Computed values

## S_Cu at the (101)[010] symmetric tilt grain boundary in θ-CuAl2, replacing copper 1.7 Å from the grain-boundary plane, one solute atom for every 0.92 nm²
r2SCAN results
remark: not checked against measurements; a lower structure of the clean boundary exists; the solute relaxes over 1 Å off that site
bulk-to-segregation-site energy difference for the solute, substitutional in bulk CuAl2 as reference (negative = exothermic segregation): -0.55 eV